{"compound": "Th2ZnAl3", "space_group": "P6/mmm", "method": "r2SCAN", "B_0 [GPa]": 90}
{"compound": "MgNi2Ga", "space_group": "Fm-3m", "method": "r2SCAN", "B_0 [GPa]": 138}
{"compound": "NiPdSi2", "space_group": "P4/nmm", "system": "no spin", "method": "r2SCAN", "B_0 [GPa]": 173}
{"compound": "elpasolite Cs2NaUCl6", "method": "r²SCAN+rVV10", "B_0 [GPa]": 23}
{"compound": "Cr4NiB4H", "space_group": "Imm2", "method": "r2SCAN", "B_0 [GPa]": 239}
{"compound": "LaAuBiSb", "space_group": "P4/nmm", "method": "r2SCAN", "B_0 [GPa]": 66}
{"compound": "SrFe2Si2", "space_group": "I4/mmm", "system": "no spin", "method": "r2SCAN", "B_0 [GPa]": 75}
{"compound": "Tc3Ru", "space_group": "P63/mmc", "method": "r2SCAN", "B_0 [GPa]": 325}
{"compound": "MoRe2Se4", "space_group": "P-1", "method": "r2SCAN", "B_0 [GPa]": 51}
{"compound": "Ba2CdBi2", "space_group": "Ibam", "method": "r²SCAN+rVV10", "B_0 [GPa]": 32}
{"compound": "GdPtZn2", "space_group": "I4/mmm", "method": "r2SCAN", "B_0 [GPa]": 116}
{"compound": "PbB2O3F2", "space_group": "Iba2", "method": "r²SCAN+rVV10", "B_0 [GPa]": 84}